Al2PdLa2 in C2/m, no. 12 by r²SCAN -> states at the Fermi level 0.73 per eV per atom